First-principles data

hydroxylated wz-ZnO(0001) (5.6 μ-OH nm⁻²), surface Zn atom (bonded to 4 O; 1.3 Å below the adsorbate-free surface's top heavy atom; one of 3 alike) beside the adsorbed product of the step O-ZnEt* + O3 → O-Zn(CH2CH2-OOOH)* (earlier: ZnEt2 binds at O-H and loses Et as C2H6), coverage = 0.92/nm2 / r2SCAN ΔSCF on r2SCAN+rVV10 geometries (remark: its lab check passed, but had no case like this; the slab has an unscreened polarization field; the slab's own field lowers the top's lines by roughly 0.2 eV against the substrate's; its calibration, in a metal, may not carry over; the product may have lower forms) / core-level Zn 2p3/2 binding energy (from the vacuum level of the adsorbate-free surface, calibrated to one measured line) 1024.39 eV
clean a-InGaZnO$_{4}$ slab, surface Zn atom (bonded to 3 O, and to Cl of the adsorbate; 1.6 Å below the adsorbate-free surface's top heavy atom) beside intact adsorbed TiCl4, coverage = 0.86/nm2 / r2SCAN ΔSCF on r2SCAN+rVV10 geometries (remark: its lab check passed, but had no case like this; one small patch, and a learned potential made the glass; its calibration, in a metal, may not carry over) / core-level Zn 2p3/2 binding energy (from the vacuum level of the adsorbate-free surface, calibrated to one measured line) 1027.67 eV